DFT results

ZrTi2Co6Sn3 in Immm by r2SCAN => density 8.622 g/cm³, mean distance to the nearest neighbour 2.616 Å, lattice constant a 4.331 Å, lattice constant b 6.136 Å, lattice constant c 13.00 Å, mean distance from Zr to its 8 nearest neighbours 2.699 Å
Sc$_{3}$InO$_{6}$ (scandium indium oxide) in R-3 by r2SCAN => density 4.676 g/cm³, mean distance to the nearest neighbour 2.069 Å, lattice constant a 8.964 Å, lattice constant c 10.58 Å, mean distance from the In site to its 6 nearest neighbours 2.143 Å
BaMg2H6 in P4/mmm by HSE06 => density 2.571 g/cm³, mean distance to the nearest neighbour 2.043 Å, lattice constant a 3.876 Å, lattice constant c 8.254 Å, mean distance from the Ba site to its 12 nearest neighbours 2.702 Å
ordered Hg$_{0.2}$Mg$_{0.8}$S in I-4m2 by r2SCAN => density 3.262 g/cm³, mean distance to the nearest neighbour 2.462 Å, lattice constant a 4.052 Å, lattice constant c 28.40 Å, mean distance from the Mg site to its 4 nearest neighbours 2.454 Å
CdHgSb$_{4}$S$_{8}$ in C2/m by r2SCAN+D3(BJ) => density 5.109 g/cm³, mean distance to the nearest neighbour 2.467 Å, lattice constant a 13.82 Å, lattice constant b 3.917 Å, lattice constant c 14.12 Å, β of the conventional cell 116.0 °
SiC$_{3}$ in P31m by r2SCAN => density 3.320 g/cm³, mean distance to the nearest neighbour 1.654 Å, lattice constant a 4.866 Å, lattice constant c 4.693 Å, mean distance from Si to its 4 nearest neighbours 1.873 Å, mean distance from C to its 4 nearest neighbours 1.695 Å
Cu$_{2}$MnZrTe$_{4}$ (copper manganese zirconium telluride) in Fmm2 by PBEsol => density 5.785 g/cm³, mean distance to the nearest neighbour 2.598 Å, lattice constant a 8.560 Å, lattice constant b 8.575 Å, lattice constant c 12.26 Å, mean distance from the Te site to its 4 nearest neighbours 2.636 Å
SnHg$_{3}$SeTe$_{3}$ in R3m by PBEsol => density 9.168 g/cm³, mean distance to the nearest neighbour 2.951 Å, lattice constant a 4.236 Å, lattice constant c 41.33 Å, mean distance from the Hg site to its first shell of neighbours 2.957 Å
Y$_{2}$S$_{2}$Te in Immm by r2SCAN => density 4.051 g/cm³, mean distance to the nearest neighbour 2.794 Å, lattice constant a 4.197 Å, lattice constant b 5.355 Å, lattice constant c 13.48 Å, mean distance from the Y site to its 6 nearest neighbours 2.843 Å
PbHgS$_{2}$ (lead mercury sulfide) in P3m1 by HSE06 => density 6.434 g/cm³, mean distance to the nearest neighbour 2.641 Å, lattice constant a 4.222 Å, lattice constant c 23.67 Å, mean distance from the Pb site to its 4 nearest neighbours 2.870 Å
BaPdF$_{6}$ (barium palladium fluoride) in Fm-3m by HSE06 => density 3.337 g/cm³, mean distance to the nearest neighbour 1.984 Å, lattice constant a 8.929 Å, mean distance from the Ba site to its 6 nearest neighbours 2.564 Å
BaMg$_{4}$Sn$_{2}$Si (barium magnesium tin silicide) in P4/mmm by r2SCAN => density 3.946 g/cm³, mean distance to the nearest neighbour 2.961 Å, lattice constant a 4.774 Å, lattice constant c 9.233 Å, mean distance from the Sn site to its 5 nearest neighbours 2.882 Å
Na$_{3}$Ba$_{2}$CaP$_{2}$Sb in Amm2 by r2SCAN => density 3.675 g/cm³, mean distance to the nearest neighbour 3.077 Å, lattice constant a 4.692 Å, lattice constant b 13.61 Å, lattice constant c 8.031 Å, mean distance from Ba to its 15 nearest neighbours 3.702 Å
ordered Sn$_{0.2}$Si$_{0.8}$ in I-4m2 by r2SCAN => density 3.374 g/cm³, mean distance to the nearest neighbour 2.422 Å, lattice constant a 3.996 Å, lattice constant c 28.49 Å, mean distance from the Sn site to its 4 nearest neighbours 2.555 Å
Cd5ZnTe3SSe2 in Cm by HSE06 => density 5.473 g/cm³, mean distance to the nearest neighbour 2.613 Å, lattice constant a 22.88 Å, lattice constant b 4.419 Å, lattice constant c 7.202 Å, β of the conventional cell 90.33 °
TiIn in P4/mmm by r2SCAN => density 7.118 g/cm³, mean distance to the nearest neighbour 2.989 Å, lattice constant a 2.989 Å, lattice constant c 4.247 Å, mean distance from the In site to its 12 nearest neighbours 2.994 Å
ordered Rb$_{2}$Se$_{0.5}$S$_{2.5}$ in Cm by r2SCAN => density 3.108 g/cm³, mean distance to the nearest neighbour 2.631 Å, lattice constant a 10.54 Å, lattice constant b 7.548 Å, lattice constant c 7.805 Å, β of the conventional cell 90.52 °
Ga$_{3}$Al$_{2}$P$_{2}$Bi$_{3}$ in R3m by r2SCAN => density 5.846 g/cm³, mean distance to the nearest neighbour 2.518 Å, lattice constant a 4.236 Å, lattice constant c 52.20 Å, mean distance from the Bi site to its 4 nearest neighbours 2.680 Å
Ca$_{2}$Cu$_{2}$SbAs in Imma by r2SCAN => density 5.269 g/cm³, mean distance to the nearest neighbour 2.748 Å, lattice constant a 6.093 Å, lattice constant b 6.119 Å, lattice constant c 13.66 Å, mean distance from As to its 4 nearest neighbours 2.560 Å
MgCdAg$_{2}$Sc$_{2}$Te$_{6}$ in P1 by PBEsol => density 5.050 g/cm³, mean distance to the nearest neighbour 2.755 Å, lattice constant a 7.804 Å, lattice constant b 7.824 Å, lattice constant c 7.885 Å, mean distance from Mg to its 4 nearest neighbours 2.793 Å
NaLiCu$_{2}$S$_{2}$ (sodium lithium copper sulfide) in Imm2 by HSE06 => density 3.675 g/cm³, mean distance to the nearest neighbour 2.434 Å, lattice constant a 3.878 Å, lattice constant b 15.06 Å, lattice constant c 6.845 Å, mean distance from Na to its 12 nearest neighbours 2.960 Å
intermetallic Sc$_{2}$TiGa in P4/mmm by r2SCAN => density 4.362 g/cm³, mean distance to the nearest neighbour 2.938 Å, lattice constant a 3.200 Å, lattice constant c 7.712 Å, mean distance from the Ti site to its 12 nearest neighbours 3.098 Å
Fe$_{3}$CoS$_{4}$ (iron cobalt sulfide) in I-42m by r2SCAN+D3(BJ) => density 4.712 g/cm³, mean distance to the nearest neighbour 2.135 Å, lattice constant a 5.015 Å, lattice constant c 9.939 Å, mean distance from Fe to its 4 nearest neighbours 2.138 Å, mean distance from Co to its 4 nearest neighbours 2.162 Å
Cd$_{2}$Zn$_{4}$SOTe$_{4}$ in C2 by r2SCAN => density 5.688 g/cm³, mean distance to the nearest neighbour 2.407 Å, lattice constant a 5.940 Å, lattice constant b 17.31 Å, lattice constant c 5.935 Å, β of the conventional cell 91.14 °